Formula  Case  Functional  Remark  Energy required for desorption of the etch product [eV]
fluorinated monoclinic ZrO2(-111), with 18.0 F per nm²  reaction Zr(hfac)4* → Zr vacancy + Zr(hfac)4(g) at a top Zr atom (originally bonded to 6 F; already out on the surface, 6.4 Å from its lattice site), in a rebuilt form of the surface, 1.33 nm² cell  ωB97M-V//r2SCAN+rVV10  not checked against measurements; crowded by its periodic images; the last uptake includes an O atom's return to its site; the surface has many rebuilt forms, and lower ones may exist; the surface is metastable, as it has a lower form  2.79
β-ZrF4(100) with one extra ZrF4 unit  reaction Zr(tfac)3* + F* → ZrF(tfac)3(g) (tfac = trifluoroacetylacetonate) at the added Zr atom (originally bonded to 6 F), 1.54 nm² slab cell  HSE06-D3(BJ)//r2SCAN+rVV10  not checked against measurements; crowded by its periodic images  2.55
(111) surface of SrF2  reaction Sr(CH3COO)2* → Sr vacancy + Sr(CH3COO)2(g) at a top Sr atom (originally bonded to 7 F), 1.29 nm² slab cell  rev-vdW-DF2//r2SCAN+rVV10  not checked against measurements  5.24
fluorinated α-Al2O3(0001), with 10.2 F per nm²  reaction Al(N2H4)2* + 3 F* → Al vacancy + AlF3(N2H4)2(g) at a top Al atom (originally bonded to 3 F and 3 O), in a rebuilt form of the surface, 1.37 nm² cell  RPBE//r2SCAN+rVV10  not checked against measurements; a state may be metastable; the surface has many rebuilt forms, and lower ones may exist  3.04
fluorinated rutile SnO2(110), with 9.3 F per nm²  reaction Sn(HCOO)4* → Sn vacancy + Sn(HCOO)4(g) at a top Sn atom (originally bonded to 5 O and 1 F), 1.29 nm² cell  ωB97M-V//r2SCAN+rVV10  not checked against measurements; a state may be metastable; sensitive to the slab's thickness  3.06
α-AlF3(01-12) at its sixfold site  reaction Al(CF3COO)* + 2 F* → Al vacancy + AlF2(CF3COO)(g) at a top Al atom (originally bonded to 6 F), 1.92 nm² cell  r2SCAN+rVV10  not checked against measurements  6.59
W(110) with an adatom  reaction W(CO)3* → W(CO)3(g) at the added W atom (originally bonded to 4 W), 1.77 nm² slab cell  rev-vdW-DF2//r2SCAN+rVV10  not checked against measurements; a state may be metastable  7.12
sixfold-coordinated site on ScF3(100)  reaction Sc(Me2amd)* + 2 F* → Sc vacancy + ScF2(Me2amd)(g) (Me2amd = N,N'-dimethylacetamidinate) at a top Sc atom (originally bonded to 6 F), 1.62 nm² slab cell  RPBE//r2SCAN+rVV10  not checked against measurements; includes a rearrangement of the surface; the vacancy's form may be peculiar to r2SCAN+rVV10  3.61
five-coordinate site of GaF3(01-12)  reaction Ga(OiPr)2* + F* → Ga vacancy + GaF(OiPr)2(g) at a top Ga atom (originally bonded to 5 F), 2.01 nm² slab cell  HSE06-D3(BJ)//r2SCAN+rVV10  not checked against measurements; a state may be metastable  4.31
amorphous HfOF2  reaction Hf(NMe2)2* + 2 F* → Hf vacancy + HfF2(NMe2)2(g) at a top Hf atom (originally bonded to 6 F), 1.39 nm² cell  ωB97M-V//r2SCAN+rVV10  not checked against measurements; one site of one small amorphous model  4.08
LaCl3(10-10)  reaction LaBr* + 2 Cl* → La vacancy + LaCl2Br(g) at a top La atom (originally bonded to 8 Cl), 1.96 nm² cell  rev-vdW-DF2//r2SCAN+rVV10  not checked against measurements  4.54
(110) surface of CuCl  reaction Cu(CF3COO)* → Cu vacancy + Cu(CF3COO)(g) at a top Cu atom (originally bonded to 3 Cl), 1.60 nm² slab cell  rev-vdW-DF2//r2SCAN+rVV10  not checked against measurements; the whole slab distorted, so it may not be the real surface  2.62
CdF2(111)  reaction Cd(HCOO)2* → Cd vacancy + Cd(HCOO)2(g) at a top Cd atom (originally bonded to 7 F), 1.50 nm² cell  RPBE//r2SCAN+rVV10  not checked against measurements; a state may be metastable  1.51
HfF4(-111)  reaction Hf(acac)3* + F* → Hf vacancy + HfF(acac)3(g) at a top Hf atom (originally bonded to 6 F), 1.78 nm² cell  rev-vdW-DF2//r2SCAN+rVV10  not checked against measurements; a state may be metastable  2.65